In experiments on PBr5 (Pbcm), the formation enthalpy is -269.9 kJ/mol (298.15 K).
Q: What does the RPA on formation and cohesion (on r2SCAN's orbitals) give for PBr5 (P4/nmm)?
A: The formation energy by the RPA is -0.31 eV per atom and the cohesive energy by the RPA is 1.84 eV per atom.

Q: What does r2SCAN+rVV10 give for In2WO7 (No. 2)?
A: The density is 7.00 g/cm³, the energy above competing phases is 32 meV/atom and the cohesive energy is 5.24 eV/atom.

Task: estimate the r2SCAN+rVV10 result for Cu3SF (No. 155).
Answer: volume 14.2 Å³ per atom

Q: What does r2SCAN+rVV10 give for the (10-17) surface plane of ordered SnTe0.5S0.5 (No. 166)?
A: The surface energy is 0.35 J/m².

Task: estimate the r2SCAN result for La2AlCr2N5 (No. 2).
Answer: density 6.14 g/cm³, energy above competing phases 118 meV/atom and cohesive energy 5.41 eV/atom

Task: estimate the r2SCAN+DMFT at 600 K with a fixed double counting result for ordered NiSe0.25S0.75 (No. 187) (double counting: fixed, bands: r2scan, kelvin: 600).
Answer: magnetic ions' share of the states at the poorer edge of the gap by DMFT, taken as 0 if there is no gap or a wide band sets it 0.00 %

Task: estimate the r2SCAN result for the (101) surface plane of MnB4 (manganese tetraboride) (No. 58).
Answer: surface energy 2.06 J/m²

Q: What does r2SCAN+U give for Mn4AlB5O12Te (No. 82)?
A: The formation energy is -2.41 eV per atom.

Task: estimate the r2SCAN result for Ba2V3MoAs4 (No. 129).
Answer: volume 22.1 Å³ per atom

Task: estimate the r2SCAN result for CoMnS2 (R3m).
Answer: shear modulus 24 GPa and Young's modulus 65 GPa

Task: estimate the r2SCAN+DMFT at 600 K with a fixed double counting, paramagnetic result for HfNbFe3Al (No. 160) (double counting: fixed, bands: r2scan, kelvin: 600).
Answer: paramagnet's gap by DMFT 0.0 eV

Q: What does r2SCAN+U give for Li2CuFeRh4O9 (No. 160) (remark: the magnetic order is undecided)?
A: The magnetic moment is 0.00 μB per atom.

Q: What does r2SCAN+rVV10 give for MgPo (magnesium polonide) (No. 216)?
A: The bulk modulus is 33 GPa.

Task: estimate the r2SCAN result for the (100) surface plane of YBe4Al (No. 216).
Answer: work function 4.06 eV

Task: estimate the r2SCAN result for Ta27Os16C26 (No. 147) (nonmagnetic calculation).
Answer: shear modulus 176 GPa and Young's modulus 451 GPa

Task: estimate the r2SCAN result for Mn2Ru2Al (No. 139).
Answer: largest atomic moment 3.45 μB, magnetisation 0.00 T, size of the spin polarisation at Fermi level 0.00 % and lead of parallel spins over the best other order -213 meV per magnetic atom